Simulation summary

orthorhombic Cs2P3 [Fddd] by r2SCAN+rVV10 -> formation energy -0.62 eV per atom
tetragonal RuWTi2 [P4/mmm] by DFT-r2SCAN -> formation energy -0.38 eV per atom
tetragonal Sc2Ba2Sb2P [I4/mmm] by r2SCAN+rVV10 -> formation energy -1.31 eV per atom
triclinic C12H12Cl4N2Pd [P-1] by r2SCAN+rVV10 -> formation energy -0.21 eV per atom
tetragonal SnIn9Y2 [P4/mmm] by DFT-r2SCAN -> formation energy -0.29 eV per atom
CaTi2Bi2O [P4/mmm] by DFT-r2SCAN -> formation energy -1.30 eV per atom
tetragonal YbB2H8 [P42/m] by DFT-r2SCAN -> formation energy -0.37 eV per atom
Rb2ThI2Cl4 [I4/mmm] by r2SCAN+rVV10 -> formation energy -2.16 eV per atom
Zr2Ni3CuGa2 [P3m1] by DFT-r2SCAN -> formation energy -0.55 eV per atom
Sr4Th3UN8 [R-3m] by DFT-r2SCAN -> formation energy -1.50 eV per atom
rhombohedral AuPdBa6 [R-3] by DFT-r2SCAN -> formation energy -0.39 eV per atom
orthorhombic Cs2UO9P2 [Pmmn] by DFT-r2SCAN -> formation energy -2.76 eV per atom
rhombohedral UIn2NaBr6 [R3] by r2SCAN+U -> formation energy -1.37 eV per atom
monoclinic CoNiSe4 [C2/m] by r2SCAN+rVV10 -> formation energy -0.34 eV per atom
Sc2Ti4Al3C3 [C2/c] by DFT-r2SCAN -> formation energy -0.77 eV per atom
monoclinic Cd2MgCs2Te4 [C2/m] by r2SCAN+rVV10 -> formation energy -0.95 eV per atom
rhombohedral GeVTe3 [R-3] by r2SCAN+rVV10 -> formation energy -0.31 eV per atom
tetragonal InK2Cl4F [P4/mmm] by r2SCAN+rVV10 -> formation energy -2.16 eV per atom
Y8P3OSe4 [R-3m] by DFT-r2SCAN -> formation energy -2.10 eV per atom
monoclinic Cu3GeO4 [Cm] by DFT-r2SCAN -> formation energy -0.94 eV per atom
triclinic C3H9IN6O [P-1] by r2SCAN+rVV10 -> formation energy -0.39 eV per atom
orthorhombic Au2Mg3Ca [Pmc21] by DFT-r2SCAN -> formation energy -0.58 eV per atom
orthorhombic Zn10Cu2Sr [Fmmm] by DFT-r2SCAN -> formation energy -0.14 eV per atom
monoclinic U2YRb3Se6 [C2/m] by r2SCAN+rVV10 -> formation energy -1.75 eV per atom
tetragonal Ga2AgZr2 [P4/mbm] by DFT-r2SCAN -> formation energy -0.51 eV per atom
hexagonal CuNa5As2 [P63/mmc] by DFT-r2SCAN -> formation energy -0.49 eV per atom
hexagonal Ga6PdGe2 [P-62m] by DFT-r2SCAN -> formation energy -0.01 eV per atom
KFeInF6 [C2/c] by r2SCAN+U -> formation energy -2.79 eV per atom
rhombohedral Pa3LiCs3Se8 [R-3m] by r2SCAN+rVV10 -> formation energy -1.59 eV per atom
trigonal Au2PuCsSb2 [P-3m1] by r2SCAN+rVV10 -> formation energy -0.68 eV per atom
orthorhombic IrYSi2 [Cmcm] by DFT-r2SCAN -> formation energy -1.01 eV per atom
monoclinic Pd2YLa [P21/m] by DFT-r2SCAN -> formation energy -0.88 eV per atom